First-principles data

DFT (PBEsol) gives the (100) facet of Nb1 Te4 (P4/mcc, #124) (13.0 Å thick) an E_surf of 0.18 J m⁻². DFT (PBEsol) gives Fe substituting for Ga (next to 1 In, 1 S and 2 Se) in a sheet of InGa3Se3S (1 in 12) a substitution energy of 1.86 eV. r2SCAN meta-GGA gives the point defect H(i) (q = 0) in Mo2 Nb1 W5 (C2/m, #12) (calculated in a cell of 24 atoms) a largest displacement of a host atom of 0.061 angstrom. HSE06 hybrid DFT predicts that Sn substituting for Ga (site 4 of 4) in Ga4Al2BP7 (R3m) (1 in 16) has a calculated widest gap in the density of states around EF of 1.329 eV and a calculated occupied-unoccupied gap of 0.000 eV.